Calculated properties

Cl-covered Rh(100) at a coverage of 20.9 Cl atoms/nm², starting from the clean surface, lateral cell area of 1.15 nm² by rev-vdW-DF2//r2SCAN+rVV10 (remark: a rebuilt layer, which a real surface needn't reach; r2SCAN+rVV10 missed its lab check on level shifts; r2SCAN+rVV10's magnetism here may be an artefact) → Φ 7.03 eV, shift in work function (ΔΦ) caused by the surface modification 1.65 eV